DFT results

When Sc2AlN3 (Imm2) is calculated with PBEsol, the calculated density is 3.403 g cm⁻³, the ⟨d$_{NN}$⟩ is 1.973 angstrom, the lattice constant a is 3.301 angstrom, the unit-cell parameter b is 10.02 angstrom, the lattice parameter c is 4.691 angstrom and the mean distance d$_{avg}$ of the 4 nearest atoms from the Sc site is 2.086 angstrom.